TaSc₂Ba₃O₉ in P-3m1; MS-PBEl; DOS near EF (about ±0.4 eV) 0.542 states/eV per atom